Simulation summary

Crystal; Space group; Case; Theory; Remark; Result
TaN (tantalum mononitride); P-6m2; isolated 1.3 nm thick (0001) slab, 9 atomic planes, Ta termination on each side, ordered F adsorption on the top surface at 6.7 atoms nm⁻², [1-100] transport at 300 K; PBEsol + non-self-consistent spin-orbit coupling on rescaled r2SCAN geometries; "not checked against measurements; a slightly lower magnetic state may exist"; "ballistic conductance normalised to width 4.67 G₀/nm; ballistic Landauer conductance per cross-sectional area G/A 0.280 ×10¹⁵ S/m²; per-area ballistic conductance ratio (G/A)/(G/A)_bulk 14.8; bulk-normalized conductivity (CRTA, same τ as bulk) 14.0"
fully strained Si0.5Ge0.5 on Si(001); -; "Ge atom (bonded to 4 Si at 2.39 to 2.40 Å; 3.9 Å from the defect's centre; 0.7 Å into the Si0.5Ge0.5 from the interface) at a Si vacancy (charge 0; 3.5 Å into the Si0.5Ge0.5 from the interface) in a stack"; PBEsol ΔSCF on HSE06 geometries; "atoms' shifts narrowly missed their lab check; one small model of the interface"; "Ge 2p core-level shift relative to the mean binding energy inside defect-free Si0.5Ge0.5 -0.12 eV; initial-state part of ΔEB(Ge 2p) w.r.t. the mean EB of interior sites in Si0.5Ge0.5 with the defect absent -0.09 eV; final-state contribution to the Ge 2p binding-energy shift relative to the mean line inside defect-free Si0.5Ge0.5 -0.03 eV"
Ag at the Mo(110)/β-Si3N4(0001) coincidence interface; -; on the most open Mo position, 1 solute per 1.05 nm², 15:2 surface-cell ratio, 19.5° in-plane rotation, Si3N4 under 3.6% and 1.5% strain; DFT-r2SCAN; "not checked against measurements; an idealized interface, with no sites tried inside the Si3N4"; segregation energy ΔE_seg from a bulk Mo substitutional site (negative if bound) -1.33 eV
diamond (carbon); -; osmium at a substitutional site, charge -1, spin 1/2, about C3v symmetry, nucleus: C with 4 C at 1.51 to 1.55 Å, 3.82 Å from the atom with the most spin, mean of 3 alike; PBEsol on HSE06 geometries; -; "¹³C Fermi contact term a 46.3 MHz; ¹³C anisotropic hyperfine parameter b (A∥ = a + 2b) 1.94 MHz; local spin population from Voronoi analysis 0.023 electrons"
amorphous In-Ga-Zn oxide (In:Ga:Zn = 1:3:6); -; "O atom (bonded to 1 Ga and 3 Zn; 3.12 Å from the defect) at an O vacancy holding two H (charge +2; as one H on metal and a hydroxyl; the missing O was bonded to 4 Zn; nearest metals Zn at 1.8 Å, Zn at 2.1 Å, Zn at 2.7 Å, Zn at 2.9 Å and Ga at 3.5 Å)"; HSE06 on r2SCAN geometries; "such values missed their lab check; a learned potential made the glass"; ¹⁷O quadrupolar coupling constant C_Q 3.08 MHz
4H-silicon carbide; -; defect pair of a carbon monovacancy and a gallium atom occupying a silicon lattice site, most stable configuration of each charge state; DFT-r2SCAN; not checked against measurements; "relaxation volume (charge state -1, electron reservoir at the VBM) 1.5 Å^3; relaxation volume for q = -1, EF at the CBM 1.2 Å^3; sensitivity of the defect formation energy to biaxial tensile strain in the (001) plane, charge state -1, electron chemical potential at the VBM 32 meV/%; strain derivative of the defect formation energy for uniaxial stress along [100] (tensile strain positive), charge state -1, EF at the VBM, minimum over defect orientations -51 meV/%; max. dE_f/dε over orientations (uniaxial stress ∥ [100], tensile ε > 0, q = -1, EF = E_VBM) 77 meV/%"
C diffusion in bulk Rh; -; -; rev-vdW-DF2; the same calculation in r2SCAN missed its lab check; total activation energy for diffusion 1.65 eV
m-zirconium dioxide; -; osmium atom occupying a zirconium lattice site, charge +2, spin 1, about C1 symmetry, nucleus: O with 1 Os at 2.09 Å, 3 Zr at 2.23 to 2.34 Å and 2 O at 2.38 to 2.39 Å, 2.09 Å from the atom with the most spin; DFT-HSE06; -; "¹⁷O Fermi contact term 1.12 MHz; axial component of the ¹⁷O hyperfine tensor, (A∥ − A_iso)/2 3.60 MHz; ¹⁷O quadrupolar coupling constant CQ -6.50 MHz; EFG asymmetry parameter η 0.12; local spin population from Voronoi analysis 0.002 electrons; p-projected spin magnetization within the atom's PAW sphere -0.011 electrons"
initially bare tetragonal SrTiO3(001), SrO-ended, after replacing 0.8 O per nm² by S; -; periodic surface cell, 1.21 nm² in area; r2SCAN+rVV10; -; vacuum level shift relative to the unmodified surface, referenced to the electrostatic potential deep in the slab 0.72 eV
aqueous Y-O scission with HCl as the etching species (Y(OH)2(H2O)-OY(OH)2(H2O) cluster for Y2O3); -; 3 additional explicit water molecules, 1 M preassociated etchant, incoming ligand binds to the metal first; PBE0-D3(BJ)/SMD//B3LYP-D4; "this method missed its lab check; the metal has fewer neighbors than in many solids, so may react far more easily than its film; the metal may hold too few waters; ωB97M-V's barriers on metals are below measured ones; forms with a further bridge, which can be much lower, were left out"; log₁₀(k_TST/s⁻¹) per bond (25 °C, [preassociated etchant] = 1 M) 5.1
HfF4 (-111) surface; -; reaction Hf* + 4 F* → Hf vacancy + HfF4(g) at a top Hf atom (originally bonded to 6 F), periodic surface cell, 1.78 nm² in area; ωB97M-V//r2SCAN+rVV10; not checked against measurements; energy to desorb the etch product 2.95 eV
ScAl; Pm-3m; Ga impurity, element-rich limits at μi = μi(pure element) or where a vacancy formation energy reaches zero, other compounds neglected; PBEsol on r2SCAN geometries; "the same calculation in r2SCAN missed its lab check; this route is in doubt"; "equilibrium Ea for Sc-vacancy-assisted diffusion from the ground-state site, Sc-rich 4.56 eV; equilibrium Ea for Al-vacancy-assisted diffusion from the ground-state site, Sc-rich 3.09 eV; equilibrium Ea for Sc-vacancy-assisted diffusion from the ground-state site, Al-rich 1.76 eV; equilibrium Ea for Al-vacancy-assisted diffusion from the ground-state site, Al-rich 4.03 eV"
GaN (P63mc) with F on 6.25% of the N sites (2.7×10²¹ cm⁻³); -; periodic array of neutral dopants, at the undoped r2SCAN lattice, site symmetry m, no spin-orbit coupling; TASK on r2SCAN geometries; "not checked against measurements; another form is close in energy, and other methods may prefer it"; "EV(doped) − EV(undoped) with the host cores aligned -0.139 eV; fraction of spectral weight preserved at the valence band edge 82 %; projection of the VBM state onto F 0.5 %"
β-gallium(III) oxide; C2/m; iridium atom occupying a gallium lattice site, 6-fold O-coordinated Ga site, mean distance 2.00 Å, total magnetic moment 1 μB for q = +1 and 0 μB for q = 0; HISS; such values missed their lab check; emission linewidth at 0 K for electron capture by the +1 charge state 0.55 eV
Hf2Si2O5N2 in non-crystalline form; -; reaction Si-O + NH3 → Si-NH2 + H-O of one molecule with one Si-O bond, selected typical bond: 1.65 Å, target Si coordination: 2 O and 2 N, leaving O coordination: 1 Si and 2 Hf, angles to the bond at that O: 85°, 133°; rev-vdW-DF2 on r2SCAN+rVV10 geometries; "not checked against measurements; a learned potential made the glass; other bonds change too; the search is unsure in glasses with a metal; includes a lasting rearrangement of the glass"; energy of the pre-reaction complex relative to the gas-phase molecule and the bare glass 1.08 eV
surface step NH3* + Br* → NH2* + HBr* on the Sc/Si-terminated (010) surface of ScSi, indexed with axes c < a < b; -; -; optB88-vdW//rev-vdW-DF2; "the same calculation in rev-vdW-DF2 missed its lab check; a lower minimum lies just before the saddle"; E_act vs. separately adsorbed reactants 2.51 eV
reactant complex of the gas-phase oxygen transfer NbCp(CO)3 + N2O → NbOCp(CO)3 + N2; -; spin multiplicity 1; ωB97M-V//ωB97X-D3(BJ); not checked against measurements; enthalpy minus the summed enthalpies of the isolated reactants, all at 298 K -69.7 kJ mol⁻¹
m-hafnia; -; defect pair of a strontium atom occupying a hafnium lattice site and a nitrogen atom occupying an oxygen lattice site, charge +2, spin 1/2, on the O site with 3 Hf at a mean 2.08 Å, about C1 symmetry, nucleus: O with 4 Hf at 2.09 to 2.28 Å, 2.43 Å from the atom with the most spin; PBEsol on HSE06 geometries; -; "¹⁷O Fermi contact term -11.4 MHz; axial component of the ¹⁷O hyperfine tensor, (A∥ − A_iso)/2 -3.77 MHz; ¹⁷O quadrupolar coupling constant CQ -0.90 MHz; local spin population from Voronoi analysis 0.022 electrons"
In on Hf's site near the interface of amorphous HfO2 on amorphous InGa3Zn2O8; -; 2.2 Å into the amorphous HfO2 from interface 2, at a site bonded to 6 O; DFT-r2SCAN; "one site in one model; a metastable level in HSE06; the glass itself may hold the carrier; the same calculation in HSE06 missed its lab check"; E(0/-1) − EV, with EV of amorphous InGa3Zn2O8 0.18 eV
N diffusion along the coincidence interface of Mo(110) with TiN(001); -; matched at 12:10 surface cells, rotated by 26.2°, TiN strained by -1.9% and -4.1%; RPBE; "the same calculation in r2SCAN missed its lab check; an idealized interface"; energy change on segregation from the lowest-energy site in bulk Mo (negative if energetically favourable) -2.12 eV
amorphous In-Ga-Zn oxide (In:Ga:Zn = 3:1:1); -; "Ga atom (bonded to 4 O; 3.75 Å from the defect) at an O vacancy (charge +2; the missing O was bonded to 3 In; nearest metals In at 2.2 Å, In at 2.5 Å, In at 3.1 Å, Ga at 3.5 Å and In at 3.5 Å)"; LAK on r2SCAN geometries; "such values missed their lab check; a learned potential made the glass"; quadrupole interaction constant C_Q of the ⁷¹Ga nucleus 27.9 MHz
interstitial oxygen near the interface between amorphous HfO2 and monolayer WSe2; -; d = 6.8 Å from interface 2 into a-HfO2, bonding: 3 Hf (q = 0), 3 Hf (q = -2); TASK; "one site in one model; shallow levels aren't counted; its depth differs with its charge"; charge state stable throughout the bandgap of single-layer WSe2 -2 e
free-standing rutile (P42/mnm) SnO2(100) slab with 6 cation layers; -; 2×1 supercell, 3 HF adsorbed on each surface per 30 Å² cell; r2SCAN+rVV10; "not checked against measurements; some molecules are loosely bound and turn easily; sensitive to the arrangement of H; the k-mesh can miss a band edge"; "ionisation potential averaged over the two faces 8.86 eV; electron affinity averaged over both surfaces 6.62 eV; theoretical band gap (counting any surface states) 2.24 eV"
amorphous Ga-Zn-O with Ga:Zn = 5:1; -; "Ga atom (bonded to 4 O; 3.54 Å from the defect) at an O vacancy with one H 2.1 Å away (charge -1; as H on metal; the missing O was bonded to 3 Ga; the metals nearest to the vacant site are Ga at 1.5 Å, Ga at 1.7 Å, Ga at 2.5 Å, Ga at 3.5 Å and Zn at 3.5 Å)"; DFT-r2SCAN; "such values missed their lab check; a learned potential made the glass; metals trap two of the electrons"; "quadrupole interaction constant C_Q of the ⁷¹Ga nucleus -13.0 MHz; EFG asymmetry parameter η 0.55"
SiCl4 on silicon-terminated tetragonal WSi2(112) with a pre-existing N(CH3)2 coverage of 4.0 per nm²; -; slab area 1.24 × 10⁻¹⁴ cm² per cell; rev-vdW-DF2; this method missed its lab check on clean surfaces; "adsorbate binding energy (negative = attractive) -0.36 eV; change in adsorption energy relative to the clean surface (positive = weaker binding) 0.05 eV"
N on O's site near the interface of Al2O3 on Al0.25Ga0.75N(0001); -; 0.7 Å into the amorphous Al2O3 from interface 1, the Ga face, (0001), of Al0.25Ga0.75N against Al2O3, at a site bonded to 2 Al + 1 Ga; DFT-r2SCAN; "one site in one model; one charge is only metastable; the glass itself may hold the carrier; a lower electronic state wasn't relaxed; the same calculation in HSE06 missed its lab check"; E(+3/+2) − EV, with EV of Al0.25Ga0.75N -0.30 eV
Sn-doped AlP (F-43m, 7.6×10²⁰ cm⁻³, 3.12% of Al sites substituted); -; neutral dopants in a periodic supercell, undoped r2SCAN lattice parameters, without SOC; HSE06 on r2SCAN geometries; not checked against measurements; "doped-to-undoped band velocity ratio at the Fermi surface, corrected for supercell band folding 0.98; spectral weight of the unfolded band at the Fermi surface 97 %; Sn character of the band at the Fermi surface 6.5 %; host band weight on the substitution site before doping (at the Fermi surface) 1.7 %"
ZrB2 (zirconium diboride); P6/mmm; osmium atom occupying a zirconium lattice site, element-rich limits at μi = μi(pure element) or where a vacancy formation energy reaches zero, other compounds neglected; PBEsol on r2SCAN geometries; "not checked against measurements; may not be converged with the cell's size"; "solution energy of Os under Zr-rich conditions, relative to bulk Os 5.16 eV; solution energy of Os under B-rich conditions, relative to bulk Os 1.91 eV"
N_O defect near the interface between amorphous SiO2 and the amorphous InGaZnO4 beneath it; -; distance to interface 1 = 5.5 Å, in a-SiO2, Si coordination number 2; DFT-HSE06; "one site in one model; one charge is only metastable; this method missed its lab check"; "E(0/-1) − EV, with EV of amorphous InGaZnO4 2.86 eV; thermodynamic transition level (0/-1), energy below the conduction band minimum of amorphous InGaZnO4 -0.23 eV; E(0/-1) − EV, with EV of amorphous SiO2 3.60 eV; thermodynamic transition level (0/-1), energy below the conduction band minimum of amorphous SiO2 3.87 eV"
Ir (iridium); Fm-3m; decohesion at a (111) layer of palladium atoms substituting for iridium, 3.91 Pd atoms/nm² (1 per 4 primitive surface cells), charge-neutral supercell, cleaved between atomic layers 2.22 Å apart; r2SCAN+rVV10 on r2SCAN geometries; the same calculation in r2SCAN missed its lab check; "segregation energy per Pd atom from the bulk to the relaxed fracture surface (negative for an embrittler) -0.57 eV; relative shift of the relaxed separation work from the pure-crystal value -6.0 %"
diffusion of the interstitial B along the Σ11 (113)[1-10] symmetric tilt grain boundary in fluorite CoSi2; -; -; DFT-PBEsol; "not checked against measurements; a path might leave an antisite behind"; migration energy along [33-2] 1.81 eV
hydrogenated silicon-rich silicon nitride (SRN, a-SiN:H, H atomic fraction 13%) represented by Si52N56H16; -; one He atom, at one cell's bottleneck, in a ring of 6 Si and 6 N atoms, centred 1.89 Å from the nearest atom of the undisturbed glass, closest contact He to N 2.14 Å; PBE0-D3(BJ) on r2SCAN+rVV10 geometries; "not checked against measurements; the glass is a bond-switching model"; "gas permeation barrier, taken as the maximum insertion energy along the easiest path through the glass with respect to the free gas 1.20 eV; activation energy for diffusion, from the most stable site to the top of the easiest path through the glass 1.16 eV"